DFT results

Task: estimate the r²SCAN, against HSE06's band edges result for interstitial H (H_i) in YBi2Cu3O3Se3 (Pmmn, orthorhombic).
Answer: donor transition level below the conduction band minimum 0.75 eV, acceptor energy level E_A measured from the top of the valence band 1.03 eV, deepest defect transition level, from the nearer of the VBM and CBM 0.75 eV and defect formation energy of interstitial hydrogen in the +1 charge state for E_F at the top of the valence band 1.02 eV

Task: estimate the r²SCAN, against HSE06's band edges result for interstitial H (H_i) in RbCuHfS3 (Cmcm, orthorhombic).
Answer: donor transition level below the conduction band minimum 0.50 eV, acceptor energy level E_A measured from the top of the valence band 1.16 eV and deepest defect transition level, from the nearer of the VBM and CBM 0.50 eV

Q: What does r²SCAN+rVV10, against HSE06's band edges give for interstitial H in CuScS2 (P3m1)?
A: The donor transition level below the conduction band minimum is 0.75 eV, the acceptor energy level E_A measured from the top of the valence band is 1.11 eV and the deepest defect transition level, from the nearer of the VBM and CBM is 0.75 eV.

Task: estimate the a hydrogen-like model (on r²SCAN+rVV10's band mass) result for interstitial H (H_i) in Mo3As5Te2 (I4/mmm, tetragonal) (remark: a hydrogen-like estimate).
Answer: donor transition level below the conduction band minimum 0.01 eV and deepest defect transition level, from the nearer of the VBM and CBM 0.01 eV

Q: What does r²SCAN, against HSE06's band edges give for a C substitutional on N (C_N) in Zn2GaTaN4 (Pbca, orthorhombic)?
A: The donor transition level below the conduction band minimum is 3.37 eV, the dopant acceptor level above the VBM is 0.94 eV and the deepest defect transition level, from the nearer of the VBM and CBM is 0.94 eV.

Task: estimate the r²SCAN, against HSE06's band edges result for a missing O atom (v_O) in TiGeO4 (Cmcm, orthorhombic).
Answer: donor transition level below the conduction band minimum 0.32 eV

Task: estimate the r²SCAN+rVV10, against HSE06's band edges result for a missing Cd atom (v_Cd) in BaCdSiTe4 (Ama2, orthorhombic).
Answer: donor transition level below the conduction band minimum 1.07 eV

Task: estimate the r²SCAN+rVV10, against HSE06's band edges result for Li on Be's site in BePtBr6 (P1) (remark: relaxed again to a volume 8% smaller than its try's).
Answer: donor transition level below the conduction band minimum 1.91 eV, acceptor energy level E_A measured from the top of the valence band 0.94 eV and deepest defect transition level, from the nearer of the VBM and CBM 0.94 eV